Simulation summary

trigonal PtSeTe [P3m1] by PBE+D3(BJ) -> Θ_D (elastic) 238.8 K
CrTi3ZrN5 [I4mm] by PET-OMat-S (machine-learned potential) -> formation energy per atom -1.48 eV atom⁻¹
trigonal ZnCd5Te6 [P31m] by DFT-r2SCAN -> cell parameter a 7.927 angstrom, cell length c 7.511 angstrom, theoretical density 5.659 g/cm3, average nearest-neighbor distance ⟨d_NN⟩ 2.760 angstrom, shortest center-to-vertex distance in the Te coordination polyhedron 2.662 angstrom, d_max from Te to its first coordination shell 2.856 angstrom
orthorhombic chromium trioxide [Ama2], (001)-plane biaxial strain: -2.4% by DFT-PBE (remark: doubtful) -> hole effective mass m_h* harmonically averaged over directions 2.618 mₑ